Task: estimate the r2SCAN+rVV10 result for the band of the antisymmetric Ga-O stretch of OH bonded to two Ga (mixed with the skeletal bend at OH bonded to two Ga; Ga-O stretch of OH bonded to Ga; 8 modes per cell) on hydroxylated β-Ga2O3(010), with 5.8 terminal OH and 5.8 bridging OH per nm² (1.4 nm² cell) (remark: such values missed their lab check in r2SCAN+rVV10; noisy force constants; less sure, as it couples to atoms that were held).
Answer: intensity-weighted band centre (harmonic) 591 1/cm and harmonic band position after H → D exchange 569 1/cm

Q: What does PBE0-D3(BJ)//ωB97X-D3(BJ) give for the gas-phase dissociative ionization e⁻ + HfCl4(SMe2) → HfCl3(SMe2) + Cl⁺ + 2 e⁻ (remark: not checked against measurements)?
A: The thermodynamic threshold energy at 0 K is 18.04 eV.

Task: estimate the r2SCAN+rVV10 result for the etch step (*Si)2(*SiF)GeF + HF(g) → (*Si)(*SiF)GeF2 + *SiH (HF breaking the Ge-Si back bond) on Si0.5Ge0.5(100)-2×1 capped with one F per dimer atom (reactant-state bonds at one Ge centre: r(Ge–F) = 1.74 Å, r(Ge–Si) = 2.40/2.41/2.46 Å, cell area = 1.22 nm²) (remark: one random arrangement of the alloy).
Answer: change in zero-point energy from the adsorbed state to the transition state -0.13 eV, zero-point energy correction to the transition-state energy, relative to the separated reactants -0.06 eV, zero-point vibrational energy correction to the adsorption energy before reaction 0.07 eV and ZPE correction to the reaction energy (separated reactants → product) 0.01 eV

Task: estimate the ωB97M-V/SMD//B3LYP-D4 result for the aqueous cleavage of the Si-N bond of Si(NH2)3-NH2 (a cluster model of silicon nitride) by water (helped by H2PO4⁻) (3 further explicit waters, etchant at 1 mol/L, associative path) (remark: this method missed its lab check).
Answer: electronic energy of the sixth transition state relative to the separated reactants (Si-O breaks and H transfer) -65.6 kJ/mol, electronic energy of the seventh intermediate relative to the separated reactants (adduct) -119.4 kJ/mol, electronic energy of the seventh transition state relative to the separated reactants (Si-N breaks) -74.8 kJ/mol and product complex (PC) electronic energy relative to infinitely separated reactants -149.8 kJ/mol

Task: estimate the LAK on r2SCAN geometries result for a Ga atom (bonded to 4 O; to 5 O without the defect; 2.25 Å from the defect) at an O vacancy (charge 0; the missing O was bonded to 1 In and 3 Ga; nearest metals In at 1.8 Å, Ga at 2.0 Å, Ga at 2.3 Å, Ga at 2.3 Å and Zn at 3.5 Å) in amorphous In-Ga-Zn oxide (In:Ga:Zn = 2:3:1) (remark: such values missed their lab check; a learned potential made the glass).
Answer: NQCC C_Q for Ga-71 -14.3 MHz

Q: What does r2SCAN+rVV10//rev-vdW-DF2 give for the reaction CHCHCHCCH* + O* → CHCCHCHC* + OH* on Ru(10-11) (remark: the same calculation in rev-vdW-DF2 missed its lab check)?
A: The activation energy relative to the separately adsorbed reactants is 1.25 eV.

Q: What does r2SCAN give for Ni5P3Sr (space group Cmcm) (at the r2SCAN equilibrium geometry, lattice constants ordered a < c < b)?
A: The specific Sharvin conductance, (111) plane is 0.421 ×10¹⁵ S/m².

Task: estimate the r2SCAN-D4//ωB97X-D3(BJ) result for the gas-phase dissociative electron attachment e⁻ + ZrEtCl3 → ZrEtCl2 + Cl⁻ (remark: not checked against measurements).
Answer: thermodynamic threshold energy at 0 K 1.51 eV

Task: estimate the r2SCAN result for a Cu substitutional on Ti in RuTi (space group Pm-3m) (element-rich limits at μi = μi(pure element) or where a vacancy formation energy reaches zero, other compounds neglected) (remark: not checked against measurements; may not be converged with the cell's size).
Answer: solution energy of Cu under Ru-rich conditions, relative to bulk Cu 0.31 eV and solution energy of Cu under Ti-rich conditions, relative to bulk Cu 2.01 eV

Q: What does HSE06 give for H interstitial in a stack of amorphous HfO2 between two TaN(001) electrodes (d = 2.1 Å from the electrode's outermost plane, interface 1, 8.0×10¹³ cm^-2) (remark: one site in one model)?
A: The number of electrons transferred from the defect to the electrode (Bader) is -0.19 and the Q_Bader(H) is -0.58 e.

Task: estimate the ωB97M-V/SMD//B3LYP-D4 result for the aqueous oxidation of the Si-Si bond of SiF-Si under the dimer of a nine-atom cage cut from Si(100) and capped with H (a cluster model of silicon) by HO2⁻ (microsolvated by 3 additional H2O, c(etchant) = 1 mol/L, oxidation in multiple steps) (remark: this method missed its lab check).
Answer: electronic energy change on forming the reactant complex from the isolated reactants -28.5 kJ/mol, electronic energy of transition state 1 (silicon–oxygen bond formation) referenced to the infinitely separated reactants -33.2 kJ/mol, electronic energy of the intermediate adduct with respect to the isolated reactants -83.6 kJ/mol, electronic energy of the second transition state relative to the separated reactants (Si-O forms, Si-Si breaks and O-O breaks) -59.1 kJ/mol and product complex (PC) electronic energy relative to infinitely separated reactants -589.5 kJ/mol

Q: What does r2SCAN+rVV10 give for the band of the antisymmetric stretch of H bonded to Ge and Si (one mode per cell) at the reacting site after the step SiH3* → SiH* + H2(g) (at two bonded surface atoms (Ge-SiH3 and Ge-H)) on otherwise H-covered Ge(110) (1.4 nm² cell) (remark: not checked against measurements; this method's intensities are noisy on Si and Ge, and weak ones by twofold or more; the product may have lower forms)?
A: The integrated IR absorption intensity per cell, polarised along the surface normal is 29 km/mol.